| Formula | Symmetry | Case | Theory | Remark | Result |
|---|---|---|---|---|---|
| LiCrSe2 | - | (11-20) film, t_film ≈ 7 Å, surface ∥ parent {110}_cubic | DFT-PBEsol | - | unit-cell parameter a 6.328 Å; b 6.520 Å; mean distance to the closest neighbouring atom 2.454 Å; distance between the outermost atomic planes 5.701 Å |
| Cu2Sn3 | R-3c | - | DFT (LDA) | - | calculated energy gap 0.00 eV |
| VCo3 | Pm-3m | - | DFT (r2SCAN) | - | electronic DOS in a window of about ±0.4 eV centered on the Fermi energy 0.814 states/eV per atom |
| Ta2Si | I4/mcm | lead incorporated on the silicon sublattice (Pb_Si), 1 out of 8 | hybrid DFT (HSE06) | - | substitutional energy 4.72 eV |
| PdZrWSe6 | - | neutral W-on-Se antisite (site 6 of 6) in a sheet, 27-atom cell, from the pure elements | DFT-PBEsol | - | ΔEf 3.97 eV |
| CsVS3 | - | (100) film, about 10 Å thick (on the ordered crystal's own axes), with Se for the outermost S | hybrid DFT (HSE06) | - | ionization potential (IP) 4.64 eV |
| SrZn2Al5(010) surface | Immm | film 18.3 angstroms in thickness | hybrid DFT (HSE06) | doubtful: it includes the strain energy of another functional's geometry | surface energy 0.87 J m-2 |
| TiWCoPt | Pmmm | - | HSE12s | - | electronic DOS in a window of about ±0.4 eV centered on the Fermi energy 0.584 states/eV per atom |
| Cr3AgO8 | P-1 | Mn substituting for Cr (6-fold site), 1 in 9 | hybrid DFT (HSE06) | - | calculated maximum bandgap in the neighbourhood of the Fermi energy 2.155 eV; calculated HOMO-LUMO energy gap ΔEHL 2.155 eV; total magnetic moment per cell 10 Bohr magnetons; maximum site-projected spin moment 3.460 Bohr magnetons |
| La5Ga2(010) surface | Ibam | film 15.0 angstroms in thickness | HSE12s | doubtful: it includes the strain energy of another functional's geometry | surface energy 0.85 J m-2 |
| Ru3Ir(100) surface | Imm2 | film 6.8 angstroms in thickness | DFT (r2SCAN) | - | work function φ 4.54 eV |
| AgSn2Sb(11-20) surface | R-3m | film 6.3 angstroms in thickness | SCAN+rVV10 | doubtful: it includes the strain energy of another functional's geometry | surface energy 0.65 J m-2 |